According to HSE06, Ag4Cu (100) (C2/m, #12) (9.4 Å slab) has an electronic DOS in a window of about ±0.2 eV centered on the Fermi energy of 0.233 states/eV per atom. At the PBEsol level, the (100) surface of SrRhNiGa2 (I-4m2) (6.2 Å film) shows a surface energy of 1.28 J m-2. According to r2SCAN, the (110) surface of CrRh2Te4 (C2/m) (11.3 Å film) (remark: doubtful) has a WF of 4.87 eV. At the PET-OMat-S (machine-learned potential) level, the (100) surface of Ta2Si (Pnma) (10.1 Å film) shows a surface energy of 2.93 J m-2.